diffusion of the Si vacancy along the coincidence interface of tetragonal MoSi2(110) with N-terminated WC-type TaN(0001), coincidence-site match of 4:9 surface cells, θ = 0.1°, TaN strain 2.8%, 2.5% by r2SCAN (remark: this method missed its lab check; an idealized interface) => defect segregation energy, E_seg, from the MoSi₂ bulk to the boundary (negative for attraction) -1.64 eV
diffusion of the Si self-interstitial along the coincidence interface of tetragonal MoSi2(110) with two sheets of graphene, 4:13 surface unit cell match, twist angle 13.9°, graphene strain 2.1% and 1.8% by RPBE+D4 (remark: the same calculation in r2SCAN missed its lab check; an idealized interface; its dispersion energy is unsure) => defect segregation energy, E_seg, from the MoSi₂ bulk to the boundary (negative for attraction) -4.51 eV